Ir as a dilute alloying solute in C40 tantalum disilicide was studied in r²SCAN, where its enthalpy of solution of Ir substituting for Si equals 0.76 eV, its heat of solution of iridium on the silicon sublattice at the solubility limit equals 2.24 eV, its change in supercell volume on replacing one silicon atom with iridium equals 4.9 Å3 and its binding energy between a vacancy and substitutional iridium on the silicon site equals 0.47 eV.